Computed values

## NaBr(100) (Fm-3m)/Ge2As2Te5(0001) (P-3m1) interface
r²SCAN+rVV10 results
W_sep: 0.208 J m⁻²
minimum interfacial distance: 3.54 Å
interfacial dipole: -0.00283 eV

## Pm-3m Ni3Si(100) on P21/c Bi2O3(10-1)
r²SCAN+rVV10 results
remark: this method failed a lab check: work of separation
W_sep: 1.21 J m⁻²